{"formula": "neutral S atom interacting with a neutral Ti atom in vacuum", "case": "lowest electronic state found, unrestricted calculation", "xc": "scalar-relativistic Hartree-Fock", "remark": "unlike r2SCAN's", "net number of unpaired spins (0.35 Å apart)": 2, "net number of unpaired spins (0.4 Å apart)": 2, "net number of unpaired spins (0.45 Å apart)": 2, "net number of unpaired spins (0.5 Å apart)": 2, "net number of unpaired spins (1.1 Å apart)": 4, "net number of unpaired spins (1.3 Å apart)": 0.00}
{"formula": "SiC (4H polytype, (0001) surface, one OH bound to each top Si)", "case": "reaction O-H* + MoF6 → O-MoF5* + HF, 0.98 nm² periodic slab model", "xc": "r2SCAN+rVV10", "remark": "on the hexagonally stacked one of this polytype's two terraces", "length of the new Mo-O bond in the product [Å]": 1.84}
{"formula": "ScRu3C", "sg": "Pm-3m", "case": "r2SCAN structure", "xc": "HSE06 + Boltzmann transport with a constant mean free path", "remark": "the same calculation in r2SCAN missed its lab check", "ordinary weak-field Hall coefficient at 295 K (negative if electron-like) [×10⁻¹⁰ m³/C]": 1.48}
{"formula": "amorphous InGaO_x (In/Ga = 3/1)", "case": "O atom (bonded to 1 In and 2 Ga; 3.18 Å from the defect) at an O vacancy (charge 0; the missing O was bonded to 1 In and 2 Ga; nearest metals Ga at 1.6 Å, Ga at 1.9 Å, In at 2.0 Å, Ga at 3.2 Å and In at 3.2 Å)", "xc": "LAK on r2SCAN geometries", "remark": "such values missed their lab check; a learned potential made the glass", "quadrupole coupling C_Q of ¹⁷O [MHz]": -3.70}
{"formula": "baddeleyite-type (P21/c) Hf0.5Zr0.5O2 with 4.69% of O sites left empty and no charge compensation of the vacancies", "case": "0 GPa, Hf16Zr16O61 quasirandom supercell, single configuration", "xc": "r2SCAN+rVV10", "remark": "not checked against measurements", "Hill bulk modulus [GPa]": 161, "Hill shear modulus [GPa]": 95}
{"formula": "amorphous In-Ga-Zn oxide (In:Ga:Zn = 3:1:2)", "case": "O atom (bonded to 2 In and 1 Zn; to 3 In without the defect; 3.90 Å from the defect) at an O vacancy (charge +2; the missing O was bonded to 2 In and 1 Zn; nearest metals Zn at 2.0 Å, In at 2.3 Å, In at 2.6 Å, Ga at 3.2 Å and Zn at 3.3 Å)", "xc": "DFT-r2SCAN", "remark": "such values missed their lab check; a learned potential made the glass; the sign means little, as η is near 1", "quadrupole coupling C_Q of ¹⁷O [MHz]": -4.02, "field-gradient asymmetry η": 0.90}
{"formula": "neutral Ar atom interacting with a neutral Sr atom in vacuum", "case": "zero of energy at infinitely separated atoms, lowest electronic state obtained", "xc": "scalar-relativistic PBE0", "remark": "not checked against measurements", "interaction energy (0.25 Å apart) [eV]": 7536.6, "interaction energy (0.3 Å apart) [eV]": 4931.6, "interaction energy (0.35 Å apart) [eV]": 3425.2, "interaction energy (0.4 Å apart) [eV]": 2469.3, "interaction energy (0.45 Å apart) [eV]": 1762.5, "interaction energy (0.5 Å apart) [eV]": 1283.7}
{"formula": "α-cristobalite SiO2(101) with 4.9 single silanols per nm²", "case": "etch step (*O)3Si(CF3) + HF(g) → (*O)3SiF + CHF3(g) (HF replacing CF3), 1.63 nm² cell", "xc": "r2SCAN+rVV10", "zero-point correction to the activation barrier (from the adsorbed state) [eV]": -0.09, "zero-point correction to the transition-state energy (relative to the separated reactants) [eV]": 0.00, "zero-point correction to the adsorption energy before reaction [eV]": 0.09, "zero-point correction to the reaction energy (from the separated reactants to the separated products) [eV]": 0.13}
{"formula": "amorphous InGaO_x (In/Ga = 1/1)", "case": "O atom (neighbours Ga at 1.89 Å (which has 4 O), In at 2.05 Å (4 O), In at 2.10 Å (5 O); 2.53 Å from the defect) at an O vacancy (charge +2; the missing O was bonded to 3 In and 1 Ga; nearest metals In at 2.2 Å, Ga at 2.3 Å, In at 2.5 Å, In at 2.6 Å and Ga at 3.8 Å), 1 eV smearing, energy calibration from the experimental ZnO peak position", "xc": "LAK with a full core hole on r2SCAN geometries", "remark": "not checked against measurements; a learned potential made the glass", "peak cross-section of the O K-edge absorption (1st of 4 peaks) [Mb]": 0.85, "peak cross-section of the O K-edge absorption (2nd of 4 peaks) [Mb]": 0.93, "peak cross-section of the O K-edge absorption (3rd of 4 peaks) [Mb]": 0.87, "peak cross-section of the O K-edge absorption (4th of 4 peaks) [Mb]": 0.34}
{"formula": "F-terminated α-Al2O3(0001) (15.3 F/nm²)", "case": "ligand transfer F* + BCl3 → Cl* + BFCl2, which hands Cl to a top Al atom (originally bonded to 3 O and 3 F), in-plane supercell area: 1.37 nm2", "xc": "rev-vdW-DF2//r2SCAN+rVV10", "remark": "not checked against measurements; a surface atom is also pulled from its site; the product has a lower form", "reaction energy (from the separated reactants to the separated products) [eV]": 1.95, "desorption energy of the gaseous product [eV]": 0.35}
{"formula": "one aluminum atom on free-standing monolayer 1H-MoS2 with oxygen in place of one sulfur of the upper face", "case": "adatom site after deposition from below", "xc": "r2SCAN+rVV10", "remark": "this method missed its lab check", "height above the sheet's mid-plane [Å]": -3.32}
{"formula": "clean molybdenum (110) surface", "case": "reaction Mo(PhEt)2 → Mo(PhEt)* + PhEt* (Mo(PhEt)2 = bis(ethylbenzene)molybdenum), 1.12 nm² periodic slab model", "xc": "r2SCAN+rVV10", "remark": "this method missed its lab check on barriers; a higher saddle may lie on the way; a structure isn't fully relaxed; crowded by its periodic images; the saddle may be that of another motion", "transition-state energy (relative to the separated reactants) [eV]": -3.26}
{"formula": "(0001) surface of β-Si3N4 with NH2 and NH coverages of 6.0 and 6.0 nm⁻²", "case": "C atom (in C4H10AlO; bonded to H, O and 2 C) of the adsorbed product of the step N-H* + AlMe2(OiPr) → N-AlMe(OiPr)* + CH4, areal coverage of 0.67 per square nanometer", "xc": "HSE06 ΔSCF on r2SCAN+rVV10 geometries", "remark": "not checked against measurements; the product may have lower forms", "core-level C 1s binding-energy shift (relative to C bonded to H, O and 2 C in gaseous AlMe2(OiPr)) [eV]": -1.69}
{"formula": "gaseous W(C2H4)(CO)5", "case": "name: pentacarbonyl(ethylene)tungsten", "xc": "PBE0-D3(BJ)//ωB97X-D3(BJ)", "remark": "not checked against measurements", "vertical ionization energy [eV]": 8.03, "adiabatic ionization energy [eV]": 7.92}
{"formula": "O vacancy with 2 added H atoms near the amorphous HfO2/amorphous In3GaZn2O8 interface", "case": "in the amorphous HfO2, 0.0 Å away from interface 2", "xc": "HISS", "remark": "one site in one model; the glass itself may hold the carrier; the passivant doesn't stay bonded at the defect; a nearby site is lower; a lower state of another sort isn't counted; includes a wider rearrangement of the stack; the same calculation in HSE06 missed its lab check", "transition level above valence band of amorphous In3GaZn2O8 (+4/+2) [eV]": 2.87}
{"formula": "gas-phase dissociative ionization e⁻ + Ru(allyl)Cl(CO)2 → Ru(allyl)Cl(CO) + CO⁺ + 2 e⁻", "xc": "PBE0-D3(BJ)//ωB97X-D3(BJ)", "remark": "not checked against measurements", "thermochemical threshold energy at 0 K [eV]": 15.21}
{"formula": "aqueous cleavage of the Si-O bond of Si(OSiH3)2(CH3)-OSiH3 (a cluster model of a low-k organosilicate) by water (helped by H2PO4⁻)", "case": "1 M etchant, 3 more waters treated explicitly, associative channel", "xc": "r2SCAN-D4/SMD//B3LYP-D4", "remark": "this method missed its lab check", "Gibbs energy of the reactant complex relative to the separated reactants (25 °C) [kJ/mol]": 26.9, "Gibbs energy of the first transition state relative to the separated reactants (Si-O forms, 25 °C) [kJ/mol]": 84.1, "Gibbs energy of the first intermediate relative to the separated reactants (adduct, 25 °C) [kJ/mol]": 73.9, "Gibbs energy of the second intermediate relative to the separated reactants (adduct, 25 °C) [kJ/mol]": 75.1, "Gibbs energy of the third transition state relative to the separated reactants (Si-O breaks and H transfer, 25 °C) [kJ/mol]": 77.4, "Gibbs energy of the product complex relative to the separated reactants (25 °C) [kJ/mol]": 22.0}
{"formula": "hydroxylated monoclinic ZrO2(001) with 7.5 bridging OH/nm²", "case": "reaction O-Hf(NEtMe)3* + H2O → O-Hf(NEtMe)2(OH)* + HNEtMe (co-reactant's ligand exchange; following O-H* + Hf(NEtMe)4 → O-Hf(NEtMe)3* + HNEtMe; the grafted Hf is bonded to two O and one OH of the surface), 1.07 nm² simulation cell", "xc": "transition-state theory on r2SCAN+rVV10", "remark": "this method missed its lab check on barriers; a higher saddle may lie on the way; the barrier may be largely the molecule's release from another site", "log10 of the rate of crossing the barrier in s⁻¹ (from the gas at 1 Torr, per free site, 200 °C)": 3.0, "log10 of the rate of crossing the barrier in s⁻¹ (from the gas at 1 Torr, per free site, 300 °C)": 2.8, "log10 of the rate of crossing the barrier in s⁻¹ (from the gas at 1 Torr, per free site, 400 °C)": 2.6, "log10 of the rate constant of crossing the barrier in s⁻¹ (from the adsorbed state, 100 °C)": 2.2, "log10 of the rate constant of crossing the barrier in s⁻¹ (from the adsorbed state, 200 °C)": 4.4, "log10 of the rate constant of crossing the barrier in s⁻¹ (from the adsorbed state, 300 °C)": 5.7}
{"formula": "gas-phase reaction SnBr4 + H2O → SnBr3(OH) + HBr", "xc": "transition-state theory on r2SCAN-D4//PBE0-D3(BJ)", "remark": "not checked against measurements; the saddle lies below the separated products; the barrier from the reactants' complex may be much higher", "log10 of the rate per molecule in s⁻¹ under 100 Pa of the co-reactant (200 °C)": -3.6, "log10 of the rate per molecule in s⁻¹ under 100 Pa of the co-reactant (300 °C)": -2.3, "log10 of the rate per molecule in s⁻¹ under 100 Pa of the co-reactant (400 °C)": -1.5}
{"formula": "gaseous SiH3(OiPr)", "case": "name: isopropoxysilane", "xc": "r2SCAN-D4//ωB97X-D3(BJ)", "remark": "not checked against measurements", "vertical ionization energy [eV]": 9.80, "adiabatic ionization energy [eV]": 9.37}
{"formula": "reaction CH2CHCHCH2* + O* → CH2CHCCH2* + OH* on the Rh(211) surface", "xc": "harmonic transition-state theory on r2SCAN+rVV10//rev-vdW-DF2", "remark": "the same calculation in rev-vdW-DF2 missed its lab check on barriers; the slab's lower magnetic state isn't used", "log10 of the forward rate constant in s⁻¹ (200 °C, per site at unit coverages)": -4.8, "log10 of the forward rate constant in s⁻¹ (300 °C, per site at unit coverages)": -1.9, "log10 of the forward rate constant in s⁻¹ (400 °C, per site at unit coverages)": 0.2, "log10 of the backward rate constant in s⁻¹ (300 °C, per site at unit coverages)": 0.9}
{"formula": "bare RuAl(110)", "case": "Cl atom (bonded to Si, and to Ru of the surface; one of 2 alike) of intact adsorbed SiH2Cl2, coverage 1.00 per nm²", "xc": "PBEsol ΔSCF on r2SCAN+rVV10 geometries", "remark": "not checked against measurements; at best metastable, as a reacted form is lower", "core-level Cl 2p3/2 binding-energy shift (relative to Cl bonded to Si in gaseous SiH2Cl2, after adding the adsorbate-free surface's work function) [eV]": -1.12}
{"formula": "tantalum arsenide", "sg": "#109", "case": "freestanding nanowire (growth direction [100], diameter 0.44 nm), 3-atom TaAs2 repeat unit", "xc": "PBEsol on rescaled r2SCAN geometries", "remark": "the relaxation wasn't fully converged", "density of states at the Fermi level [states/(eV atom)]": 0.702}
{"formula": "titanium nitride", "sg": "#225", "case": "Al replacing Ti at the peak of the γ-surface path for a 1/2[1-10] displacement on (110)", "xc": "DFT-r2SCAN", "Bader charge of Al (on the site nearest the fault plane) [e]": 2.51, "distance from Al to its nearest atom (on the site nearest the fault plane) [Å]": 1.898, "Bader charge of Al (far from the fault) [e]": 2.54, "distance from Al to its nearest atom (far from the fault) [Å]": 2.044, "relaxation volume (far from the fault) [Å³]": -2.0}
{"formula": "planar-constrained hexagonal h-GaN with 4.17% of the cations replaced by Sb", "case": "0 GPa, Ga46Sb2N48 quasirandom supercell, single configuration", "xc": "HSE06 on r2SCAN+rVV10 geometries", "remark": "not checked against measurements", "energy relative to the wurtzite phase [meV per formula unit]": 484.2}
{"formula": "bare Si(100), with buckled dimers (p(2×2))", "case": "C atom (in C3H9Si; bonded to 3 H and Si; one of 3 alike) of reacted SiMe3(NHSiMe3) (split into C3H9Si (on Si) and C3H10NSi (on Si)), coverage 0.85 per nm²", "xc": "r2SCAN on r2SCAN+rVV10 geometries", "remark": "other products may be lower", "Bader charge of C (ground state) [e]": -0.64, "Bader charge of C (with the core hole, counting its charge) [e]": -1.41, "adsorbate's gain of Bader electrons with the core hole (which overstates the charge transfer)": 0.54, "range of the initial-state C 1s shifts over the like atoms (highest less lowest) [eV]": 0.07}
{"formula": "Hf0.5Zr0.5O2:Ti (Pca2₁, Ti on 6.25% of cation sites)", "case": "coherent with the (111) plane of the polar phase at +1% biaxial strain, in its own most stable orientation, one SQS supercell (Hf15Zr15Ti2O64)", "xc": "r2SCAN+rVV10", "effective coordination number of O": 3.3, "mean bond length of O [Å]": 2.128}
{"formula": "the reaction TaBr5* + AlCl2* → TaBr4* + AlBrCl2* on Al-terminated Al3Ta(110)", "xc": "RPBE//rev-vdW-DF2", "remark": "further bonds break past the saddle", "activation barrier from the separately adsorbed reactants [eV]": 0.21}
{"formula": "IrCl* + H* → Ir* + HCl* on the Si-terminated IrSi(011) surface (lattice parameters b < a < c)", "xc": "optB88-vdW//rev-vdW-DF2", "remark": "the same calculation in rev-vdW-DF2 missed its lab check; only an estimate, as no saddle converged", "activation barrier from the separately adsorbed reactants [eV]": 1.63}
{"formula": "clean ruthenium (0001) surface", "case": "reaction HfCp(NMe2)3 → Hf(C5H5)(NMe2)2* + NMe2* (HfCp(NMe2)3 = (cyclopentadienyl)tris(dimethylamido)hafnium) at a full inhibitor layer of C6H6 (bound by C6H6 → C6H6*; 2.5 per nm²), 1.57 nm² periodic slab model", "xc": "optB88-vdW//r2SCAN+rVV10", "remark": "not checked against measurements; the inhibitors move aside, over an unknown barrier", "reaction energy (from the separated reactants to the adsorbed products) [eV]": 1.26}
{"formula": "Li-B co-doped wurtzite ZnO with 16.7% Li and 16.7% B on the cation sites", "case": "zero stress, single Zn32Li8B8O48 SQS, homogeneous polarization switching via the nonpolar h-BN-like phase", "xc": "HSE06 on r2SCAN+rVV10 geometries", "remark": "not checked against measurements", "switching barrier [meV per formula unit]": 173.9}
{"formula": "single Al adatom at a close-packed step on Al(100)", "xc": "transition-state theory on PBEsol with r2SCAN+rVV10's prefactor", "remark": "the same calculation in r2SCAN+rVV10 missed its lab check on barriers", "rate per path of hopping along the step's foot (25 °C) [s⁻¹]": 1.3e+08, "rate per path of hopping along the step's foot (100 °C) [s⁻¹]": 1.1e+09, "rate per path of hopping along the step's foot (250 °C) [s⁻¹]": 1.3e+10, "rate per path of hopping along the step's foot (400 °C) [s⁻¹]": 5e+10}